| Crystal | Symmetry | System | Method | Result | experiment |
|---|---|---|---|---|---|
| AuCd-type MoIr | - | (100)-oriented surface, 6.7 Å film | PBE | surface energy 2.60 J/m2 | - |
| Ru₄CoNiAl₆ | Cmmm | (010)-oriented surface, 12.4 Å film | PBEsol | net magnetic moment 0.00 μB/atom | - |
| Ge₂SiC | R3m | aluminum on the silicon site (AlSi), 1 in 7 | LDA | lattice constant a 3.501 Å; lattice constant c 18.15 Å; mean distance from the doped site to its 4 nearest neighbours 2.342 Å; change in volume per atom -0.153 % | - |
| zinc-blende HgSe | F-43m | (110)-oriented surface, 8.9 Å film | PBE | ionization energy 5.35 eV | HgSe (F-43m): ionisation energy = 5.8 eV (photoelectric threshold) |